Calculated properties

formula, case, functional, remark, result
gaseous SnOBr, name: bromooxotin, G0W0@ωB97X-D3(BJ)//ωB97X-D3(BJ), not checked against measurements, "binding energy of occupied level 7 (counted from the highest, with levels of like energy grouped) 12.1 eV; binding energy of occupied level 8 (counted from the highest, with levels of like energy grouped) 12.3 eV; binding energy of occupied level 9 (counted from the highest, with levels of like energy grouped) 12.5 eV; binding energy of occupied level 10 (counted from the highest, with levels of like energy grouped) 14.1 eV; binding energy of occupied level 11 (counted from the highest, with levels of like energy grouped) 15.5 eV; binding energy of occupied level 12 (counted from the highest, with levels of like energy grouped) 15.8 eV"
gaseous InMe2(O2CH), name: (formato)dimethylindium, binary-encounter-Bethe (BEB) theory on G0W0 levels//ωB97X-D3(BJ), not checked against measurements, total electron-impact ionization cross section at 70 eV 15.7 Å²; total electron-impact ionization cross section at 100 eV 15.7 Å²; total electron-impact ionization cross section at 200 eV 13.0 Å²; total electron-impact ionization cross section at 500 eV 7.99 Å²; total electron-impact ionization cross section at 1000 eV 4.94 Å²
the aqueous cleavage of the Si-Ge bond of SiH3-GeH3 (a cluster model of SiGe) by F⁻ with NH4⁺, "3 further explicit waters, etchant at 1 mol/L, its parts already together, associative path", PBE0-D3(BJ)/SMD//B3LYP-D4, "this method missed its lab check; no saddle was found, so a constrained structure stands in for it", "Gibbs energy of the second transition state relative to the separated reactants (Si-Ge breaks, 25 °C) 73.6 kJ/mol; Gibbs energy of the third transition state relative to the separated reactants (Si-O forms, 25 °C) 78.6 kJ/mol"
monoclinic Ga2O3, "selenium at the oxygen position (Se_O), O site, CN = 3 (Ga), d_avg = 1.91 Å, M = 1 μB (q = +1), 0 μB (q = 0)", r2SCAN, one charge is never the lowest (negative U); such values missed their lab check, "relaxation energy (charge +1, from the geometry of charge 0) 0.77 eV; Huang Rhys factor (charge +1, from the geometry of charge 0) 24; effective phonon energy (charge +1, along the +1/0 configuration coordinate) 23 meV; relaxation energy (charge 0, from the geometry of charge +1) 0.91 eV; Huang Rhys factor (charge 0, from the geometry of charge +1) 27; effective phonon energy (charge 0, along the +1/0 configuration coordinate) 26 meV"
amorphous indium gallium oxide with an atomic In:Ga ratio of 3:1, "In atom (bonded to 5 O and 1 H; to 6 O without the defect; 1.94 Å from the defect) at interstitial H (charge -1; as H on metal; nearest metals In at 1.9 Å, In at 1.9 Å, In at 2.4 Å, In at 3.1 Å and In at 3.2 Å)", r2SCAN, "such values missed their lab check, which had only other elements; a learned potential made the glass; usually not the lowest form at this charge", quadrupole coupling C_Q of ¹¹⁵In 163 MHz; field-gradient asymmetry η 0.85
CH2CCHNH on Al/Cu-terminated θ-CuAl2(101), -, rev-vdW-DF2, this method missed its lab check, "formation energy (against CH4(g), NH3(g) and H2(g)) 3.09 eV"
hexagonal La2O3 with a bare (0001) surface, "surface O atom (bonded to 3 La, and to Si of the adsorbate; 0.5 Å above the adsorbate-free surface's top heavy atom) beside reacted SiH2Cl2 (split into ClH2Si (on La and O) and Cl (on La)), areal coverage of 0.83 per square nanometer", r2SCAN ΔSCF on r2SCAN+rVV10 geometries, "its lab check passed, but had no case like this; other products may be lower; a little less sure, as it converged slowly", "core-level O 1s binding energy (from the vacuum level of the adsorbate-free surface, calibrated to one measured line) 535.51 eV"
Hf_Mo with adjacent adsorbed H in monolayer 2H-MoSe2 without substrate, -, HSE06, "the same atoms are lower as another defect; a lower bound, as the guest's own compounds aren't counted; not checked against measurements", "formation energy when neutral (Mo-rich, with Hf from hcp Hf and H from H2 gas) -0.04 eV; formation energy when neutral (Se-rich, with Hf from hcp Hf and H from H2 gas) -2.35 eV"